DFT results

Formula	Symmetry	Theory	Mean electron effective mass [electron masses]
Ag2HgI2S	Cmc21, no. 36	PBEsol	0.21